1. LaSi2 [I41/amd], off-center Cl on La's site: DFT (r2SCAN) (remark: not checked against measurements) E_f − E_f,min for Cl sites, La-rich limit bounded by zero native defect formation energy 2.39 eV, E_f − E_f,min for Cl sites, Si-rich limit bounded by zero native defect formation energy 0.00 eV, E_f − E_f,min for Cl sites at mid-range chemical potentials 0.65 eV
2. tetragonal Os2Al3 intermetallic [I4/mmm, tetragonal], Cl interstitial defect: DFT (r2SCAN) (remark: not checked against measurements) E_f − E_f,min for Cl sites, Os-rich limit bounded by zero native defect formation energy 2.31 eV, E_f − E_f,min for Cl sites, Al-rich limit bounded by zero native defect formation energy 2.20 eV, E_f − E_f,min for Cl sites at mid-range chemical potentials 1.79 eV
3. RhSi [Pnma], Cl on Si's site: DFT-PBEsol (remark: not checked against measurements) E_f − E_f,min for Cl sites, Rh-rich limit bounded by zero native defect formation energy 0.00 eV, E_f − E_f,min for Cl sites, Si-rich limit bounded by zero native defect formation energy 1.71 eV, E_f − E_f,min for Cl sites at mid-range chemical potentials 0.00 eV
4. hexagonal tantalum silicide (TaSi2) [P6222, hexagonal], Cl atom occupying a Si lattice site: DFT-PBEsol (remark: not checked against measurements) E_f − E_f,min for Cl sites, Ta-rich limit bounded by zero native defect formation energy 0.00 eV, E_f − E_f,min for Cl sites, Si-rich limit bounded by zero native defect formation energy 1.45 eV, E_f − E_f,min for Cl sites at mid-range chemical potentials 0.00 eV
5. Al2La [Fd-3m], Cl on La's site: DFT (r2SCAN) (remark: not checked against measurements) E_f − E_f,min for Cl sites, Al-rich limit bounded by zero native defect formation energy 0.00 eV, E_f − E_f,min for Cl sites, La-rich limit bounded by zero native defect formation energy 1.68 eV, E_f − E_f,min for Cl sites at mid-range chemical potentials 0.00 eV
6. tetragonal tungsten silicide (W5Si3) [I4/mcm, tetragonal], Cl atom occupying a Si lattice site, the 8h Si site: DFT (r2SCAN) (remark: not checked against measurements) E_f − E_f,min for Cl sites, W-rich limit bounded by zero native defect formation energy 0.00 eV, E_f − E_f,min for Cl sites, Si-rich limit bounded by zero native defect formation energy 1.75 eV, E_f − E_f,min for Cl sites at mid-range chemical potentials 0.81 eV
7. orthorhombic lutetium silicide (LuSi) [Cmcm, orthorhombic], Cl interstitial defect: RPBE (remark: not checked against measurements) E_f − E_f,min for Cl sites, Lu-rich limit bounded by zero native defect formation energy 2.95 eV, E_f − E_f,min for Cl sites, Si-rich limit bounded by zero native defect formation energy 0.79 eV, E_f − E_f,min for Cl sites at mid-range chemical potentials 1.41 eV
8. cubic NiAl intermetallic [Pm-3m, cubic], Cl atom occupying an Al lattice site: DFT-PBEsol (remark: not checked against measurements) E_f − E_f,min for Cl sites, Ni-rich limit bounded by zero native defect formation energy 0.00 eV, E_f − E_f,min for Cl sites, Al-rich limit bounded by zero native defect formation energy 1.25 eV, E_f − E_f,min for Cl sites at mid-range chemical potentials 0.26 eV
9. hexagonal niobium silicide (NbSi2) [P6222, hexagonal], substitutional Cl (Cl_Nb) in the off-centre configuration: DFT-PBEsol (remark: not checked against measurements) E_f − E_f,min for Cl sites, Nb-rich limit bounded by zero native defect formation energy 5.40 eV, E_f − E_f,min for Cl sites, Si-rich limit bounded by zero native defect formation energy 0.00 eV, E_f − E_f,min for Cl sites at mid-range chemical potentials 2.12 eV
10. rhombohedral calcium silicide (CaSi2) [R-3m, rhombohedral], substitutional Cl (Cl_Si) in the off-centre configuration, the 6c Si site whose nearest neighbor is Si at 2.43 Å: RPBE (remark: not checked against measurements; it's magnetic in only some functionals) E_f − E_f,min for Cl sites, Ca-rich limit bounded by zero native defect formation energy 0.34 eV, E_f − E_f,min for Cl sites, Si-rich limit bounded by zero native defect formation energy 1.50 eV, E_f − E_f,min for Cl sites at mid-range chemical potentials 0.34 eV
11. cubic Mo3Al intermetallic [Pm-3n, cubic], Cl interstitial defect: DFT-PBEsol (remark: not checked against measurements) E_f − E_f,min for Cl sites, Mo-rich limit bounded by zero native defect formation energy 3.49 eV, E_f − E_f,min for Cl sites, Al-rich limit bounded by zero native defect formation energy 2.94 eV, E_f − E_f,min for Cl sites at mid-range chemical potentials 2.60 eV
12. CuAl [#12], off-center Cl on the Al site, Al site, Wyckoff position 4i, nearest neighbor Cu at 2.43 Å, β = 125°: DFT-PBEsol (remark: not checked against measurements) E_f − E_f,min for Cl sites, Cu-rich limit bounded by zero native defect formation energy 0.00 eV, E_f − E_f,min for Cl sites, Al-rich limit bounded by zero native defect formation energy 0.76 eV, E_f − E_f,min for Cl sites at mid-range chemical potentials 0.29 eV